Computed values

1. an intermediate of the gas-phase ligand exchange Pt(MeCp)(CH3)3 + Al(C2H5)3 → Pt(C2H5)(MeCp)(CH3)2 + Al(C2H5)2(CH3), singlet, with both the old and the new bonds: ωB97X-D3(BJ) Pt-C distance (bond that the reaction breaks) 2.27 Å, Pt-C Mayer bond order (bond that the reaction breaks) 0.48, Al-C distance (bond that the reaction breaks) 2.19 Å, Al-C Mayer bond order (bond that the reaction breaks) 0.48, Pt-C distance (bond that the reaction forms) 2.22 Å, Pt-C Mayer bond order (bond that the reaction forms) 0.49
2. the transition state of the gas-phase ligand exchange PtH(CH3)(cod) + AlH3 → PtH2(cod) + AlH2(CH3), singlet path, step 1 of 2; cod: 1,5-cyclooctadiene: ωB97X-D3(BJ) Pt-C distance (bond that the reaction breaks) 2.11 Å, Pt-C Mayer bond order (bond that the reaction breaks) 0.76, Al-H distance (bond that the reaction breaks) 1.63 Å, Al-H Mayer bond order (bond that the reaction breaks) 0.76, Pt-H distance (bond that the reaction forms) 2.45 Å, Pt-H Mayer bond order (bond that the reaction forms) 0.14
3. the transition state of the gas-phase protolysis Pt(MeCp)(CH3)(NH2)2 + NH3 → Pt(MeCp)(NH2)3 + CH4, singlet path: ωB97X-D3(BJ) Pt-C distance (breaking bond) 2.34 Å, Pt-C Mayer bond order (breaking bond) 0.44, H-N distance (breaking bond) 1.35 Å, H-N Mayer bond order (breaking bond) 0.37, Pt-N distance (forming bond) 2.05 Å, Pt-N Mayer bond order (forming bond) 0.70
4. transition state of the gas-phase protolysis Pt(MeCp)(CH3)Cl2 + HCl → Pt(MeCp)Cl3 + CH4, singlet path, step 2 of 2: ωB97X-D3(BJ) Pt-C distance (bond that the reaction breaks) 2.89 Å, Pt-C Mayer bond order (bond that the reaction breaks) 0.20, H-Cl distance (bond that the reaction breaks) 2.60 Å, H-Cl Mayer bond order (bond that the reaction breaks) 0.02, Pt-Cl distance (bond that the reaction forms) 3.62 Å, Pt-Cl Mayer bond order (bond that the reaction forms) 0.17
5. pre-reaction complex of the gas-phase ligand exchange Pt(CH₂CHCH₂)₂ + BH₃ → PtH(CH₂CHCH₂) + BH₂CH₂CHCH₂, singlet: ωB97X-D3(BJ) Pt-C distance (bond that the reaction breaks) 2.13 Å, Pt-C Mayer bond order (bond that the reaction breaks) 1.75, B-H distance (bond that the reaction breaks) 1.21 Å, B-H Mayer bond order (bond that the reaction breaks) 0.99, Pt-H distance (bond that the reaction forms) 2.64 Å, Pt-H Mayer bond order (bond that the reaction forms) 0.00
6. reactant complex of the gas-phase protolysis Pt(CH3)2(cod) + (CH3)2NNH2 → Pt(CH3N(CH3)NH)(CH3)(cod) + CH4, singlet; cod: 1,5-cyclooctadiene: ωB97X-D3(BJ) Pt-C distance (bond that the reaction breaks) 2.06 Å, Pt-C Mayer bond order (bond that the reaction breaks) 0.99, H-N distance (bond that the reaction breaks) 1.02 Å, H-N Mayer bond order (bond that the reaction breaks) 0.96, Pt-N distance (bond that the reaction forms) 3.54 Å, Pt-N Mayer bond order (bond that the reaction forms) 0.04
7. gas-phase protolysis Pt(MeCp)(CH3)2Cl + HCl → Pt(MeCp)(CH3)Cl2 + CH4: ωB97X-D3(BJ) Pt-C distance (reacting bond in the first reactant) 2.05 Å, Pt-C Mayer bond order (reacting bond in the first reactant) 0.92, Hirshfeld charge on the Pt in the first reactant 0.49 e, H-Cl distance (reacting bond in the second reactant) 1.28 Å, H-Cl Mayer bond order (reacting bond in the second reactant) 0.99
8. intermediate of the gas-phase silylation Pt(CH3)2(cod) + SiH2Cl2 → Pt(SiHCl2)(CH3)(cod) + CH4, singlet, whose only reacting bonds are the old Pt-C and the new Pt-Si; cod: 1,5-cyclooctadiene: ωB97X-D3(BJ) Pt-C distance (bond that the reaction breaks) 2.08 Å, Pt-C Mayer bond order (bond that the reaction breaks) 0.91, H-Si distance (bond that the reaction breaks) 2.69 Å, H-Si Mayer bond order (bond that the reaction breaks) 0.06, Pt-Si distance (bond that the reaction forms) 2.27 Å, Pt-Si Mayer bond order (bond that the reaction forms) 0.88